Simulation summary

Q: What does r²SCAN+rVV10 give for monoclinic Sn3Se4 (tin selenide) in C2/m?
A: The mean interband ε2 from 800 to 2500 nm is 13.

Task: estimate the r2SCAN result for orthorhombic Rh3Zn2Si (rhodium zinc silicide) in Cmmm.
Answer: mean interband ε2 from 800 to 2500 nm 19

Task: estimate the r2SCAN result for monoclinic Ca2GaSi (calcium gallium silicide) in P21/m.
Answer: mean interband ε2 from 800 to 2500 nm 7.3

Q: What does r2SCAN give for orthorhombic NdRh3Si2 (neodymium rhodium silicide) in Imma?
A: The mean interband ε2 from 800 to 2500 nm is 33.

Task: estimate the r2SCAN result for tetragonal Sr2Zn4AlGe3 (strontium zinc aluminum germanide) in P-4m2.
Answer: mean interband ε2 from 800 to 2500 nm 16

Task: estimate the r2SCAN result for ScNi8 in I4/mmm.
Answer: mean interband ε2 from 800 to 2500 nm 48

Q: What does r2SCAN give for tetragonal intermetallic Sc5Ni2Ru in I4/mcm?
A: The mean interband ε2 from 800 to 2500 nm is 39.

Task: estimate the r2SCAN result for orthorhombic intermetallic BaAu3Zn2 in Cmcm.
Answer: mean interband ε2 from 800 to 2500 nm 43